First-principles data

According to r2SCAN+rVV10, a Si atom (bonded to 2 N and 2 C) of intact adsorbed SiMe2(NMe2)2 on bare GaAs (110) substrate (at a coverage of 0.74/nm²) has a min. Si-N bond distance of 1.70 Å, a largest bond length d(Si–N) of 1.85 Å, a min. Si-C bond distance of 1.86 Å, a largest bond length d(Si–C) of 1.87 Å and a height relative to the topmost heavy atom of the surface before adsorption of 3.2 Å.
At the r2SCAN+rVV10 level, a surface Si atom (bonded to 3 N, and to C of the adsorbate; 0.2 Å below the adsorbate-free surface's top heavy atom) beside reacted SiMe3(NHSiMe3) (split into C5H16NSi2 (on N and Si) and CH3 (on Si)) on clean (0001) surface of β-Si3N4 (at a coverage of 0.67/nm²) (remark: the surface is metastable, as it has a lower form; other products may be lower) shows a min. Si-N bond distance of 1.74 Å, a largest bond length d(Si–N) of 1.81 Å and an interatomic distance of the Si-C bond (substrate to adsorbate) of 1.85 Å.